First-principles data

Compound & Space group & System & Theory & Remark & Result \\
\hline
Hg₃STe₂ & No. 44 & in the unit cell of Cd₃STe₂ & DFT (PBEsol) & - & polycrystalline shear modulus in the Voigt-Reuss-Hill approximation 13.88 GPa; VRH Young's modulus 38.17 GPa; ν (Hill average) 0.375; polycrystalline P-wave velocity 2.946 km/s; polycrystalline shear wave velocity 1.317 km/s; Debye temperature Θ_D from the average sound velocity 141.2 K \\
GaVSe₄ & No. 30 & - & PET-OMAD-S (machine-learned potential) & - & polycrystalline shear modulus in the Voigt-Reuss-Hill approximation 30.08 GPa; VRH Young's modulus 79.55 GPa; ν (Hill average) 0.322; polycrystalline P-wave velocity 4.367 km/s; polycrystalline shear wave velocity 2.236 km/s; Debye temperature Θ_D from the average sound velocity 274.4 K \\
Ba₂SnWS₆ & No. 31 & - & SevenNet-l3i5 (machine-learned potential) & doubtful: it relaxed to a cell whose proportions differ from the given one's by over 8% & polycrystalline shear modulus in the Voigt-Reuss-Hill approximation 14.39 GPa; VRH Young's modulus 38.10 GPa; ν (Hill average) 0.324; polycrystalline P-wave velocity 3.329 km/s; polycrystalline shear wave velocity 1.698 km/s; Debye temperature Θ_D from the average sound velocity 192.2 K \\
ScCuSO & No. 160 & - & DFT (PBEsol) & - & polycrystalline shear modulus in the Voigt-Reuss-Hill approximation 21.49 GPa; VRH Young's modulus 60.29 GPa; C11 144.5 GPa; C12 50.50 GPa; C13 74.72 GPa \\
La₄SbP₂Se & No. 10 & - & PET-OMAD-S (machine-learned potential) & - & polycrystalline shear modulus in the Voigt-Reuss-Hill approximation 31.27 GPa; VRH Young's modulus 81.58 GPa; ν (Hill average) 0.304; polycrystalline P-wave velocity 4.344 km/s; polycrystalline shear wave velocity 2.303 km/s; Debye temperature Θ_D from the average sound velocity 250.0 K \\
SrYAgSe₃ & No. 63 & - & MACE-MPA-0 (machine-learned potential) & - & polycrystalline shear modulus in the Voigt-Reuss-Hill approximation 17.57 GPa; VRH Young's modulus 46.21 GPa; ν (Hill average) 0.315; polycrystalline P-wave velocity 3.426 km/s; polycrystalline shear wave velocity 1.780 km/s; Debye temperature Θ_D from the average sound velocity 200.2 K \\
ZnLuAlS4 & I-4 & - & DFT (PBEsol) & - & polycrystalline shear modulus in the Voigt-Reuss-Hill approximation 11.76 GPa; VRH Young's modulus 31.13 GPa; C11 109.2 GPa; C12 27.98 GPa; C13 24.09 GPa \\
ZrGaZn₂ & No. 139 & - & PET-OMAD-S (machine-learned potential) & - & polycrystalline shear modulus in the Voigt-Reuss-Hill approximation 25.85 GPa; VRH Young's modulus 71.00 GPa; C11 140.8 GPa; C12 88.35 GPa; C13 79.88 GPa; C33 93.49 GPa \\